Simulation summary

## Ni3Si4 (Pnma)
DFT (r2SCAN) results
net magnetic moment μ: 0.0 Bohr magnetons per atom

## F4O2TeTl2 (C2/m)
r2SCAN+rVV10 results
V/N: 16 A^3/atom

## CdGaSbSe (R3m)
r2SCAN+rVV10 results
B_0: 54 GPa

## O48Pm16Se7Te (P-1)
DFT (r2SCAN) results
crystal density: 6.61 g/cc
energy above the lowest-energy combination of other phases: 52 meV per atom

## Ga16S31Sr8 (P1)
DFT (r2SCAN) results
shear elastic modulus: 25 GPa
Young's modulus E: 62 GPa

## Ag7LiNb4O24Ta4 (I4mm)
hybrid DFT (HSE06) results
calculated band gap: 2.9 eV

## Hf2O5Pb (Cmmm)
DFT (r2SCAN) results
net magnetic moment μ: 0.0 Bohr magnetons per atom

## Ba3In2O6 (I4/mmm)
r2SCAN (on a learned potential's structures, which DFT didn't relax again where its forces were small, with any size correction from that potential's own relaxations) results
3D migration barrier of interstitial H: 0.688 eV

## (001) SZr surface (P4/nmm)
the study of adsorption in HSE06+D4 (starting from r2SCAN's structures) results
hydrogen adsorption energy E_ads at the HSE06-D4 level: 0.17 eV

## BaH6Li2Sr (P4/mmm)
hybrid DFT (HSE06) results
net magnetic moment μ: 0.0 Bohr magnetons per atom

## Hf7O16Ru (R-3m)
r2SCAN0 results
crystal density: 10.48 g/cc

## Pt5S6Tl2 (P21/c)
DFT (r2SCAN) results
net magnetic moment μ: 0.0 Bohr magnetons per atom